We ran SevenNet-l3i5 (machine-learned potential) on Li4S4SeTe in C2/m (remark: doubtful: it relaxed to a cell whose proportions differ from the given one's by over 8%; without LO-TO splitting) and found that its highest zone-center phonon frequency is 344 cm⁻¹.

We ran PBEsol on Au3BiSb2Sn6 in C2/m (-1.5% uniaxial strain along [001]) (remark: without LO-TO splitting) and found that its highest zone-center phonon frequency is 133 cm⁻¹.

We ran HSE06 on CaScCu2Si2 in P-3m1 (remark: without LO-TO splitting) and found that its highest zone-center phonon frequency is 329 cm⁻¹.

When Al2F8Ta in C2/m is calculated with r2SCAN+rVV10 (remark: without LO-TO splitting), the highest zone-center phonon frequency is 843 cm⁻¹.

We ran optPBE-vdW on GaN4PZn2 in I-4 (remark: without LO-TO splitting) and found that its highest zone-center phonon frequency is 833 cm⁻¹.

When Ag2CdGeS4 in I-4 (+2.25% biaxial strain in the (001) plane) is calculated with MACE-MPA-0 (machine-learned potential) (remark: without LO-TO splitting), the highest zone-center phonon frequency is 329 cm⁻¹.

We ran r2SCAN on Cd3Hg3S4Se2 in P3m1 (remark: without LO-TO splitting) and found that its highest zone-center phonon frequency is 284 cm⁻¹.

We ran r2SCAN on ordered Mg0.25Cd0.75S in R3m (-3% biaxial strain in the (10-10) plane) (remark: without LO-TO splitting) and found that its highest zone-center phonon frequency is 380 cm⁻¹.

When aluminum niobate in F-43m is calculated with PBEsol+U (remark: without LO-TO splitting), the highest zone-center phonon frequency is 1024 cm⁻¹.

When ZrTiSi2 in Amm2 is calculated with SevenNet-l3i5 (machine-learned potential) (remark: without LO-TO splitting), the highest zone-center phonon frequency is 428 cm⁻¹.

When CaCu2S4Si in I-42m is calculated with SevenNet-l3i5 (machine-learned potential) (remark: without LO-TO splitting), the highest zone-center phonon frequency is 488 cm⁻¹.

When HLuO in R-3m is calculated with PBEsol (remark: without LO-TO splitting), the highest zone-center phonon frequency is 1183 cm⁻¹.

We ran PBEsol on BaBi2LaNi2 in P-3m1 (remark: without LO-TO splitting) and found that its highest zone-center phonon frequency is 189 cm⁻¹.

We ran MACE-MPA-0 (machine-learned potential) on CdCuMgPbTe4 in P2/m (remark: without LO-TO splitting) and found that its highest zone-center phonon frequency is 261 cm⁻¹.

When Cu2PS4 in I-42m is calculated with PBEsol (remark: without LO-TO splitting), the highest zone-center phonon frequency is 505 cm⁻¹.

We ran PET-MAD-S 1.6+D3(BJ) (machine-learned potential) on Ag4F3H in Pm-3m (remark: without LO-TO splitting) and found that its highest zone-center phonon frequency is 272 cm⁻¹.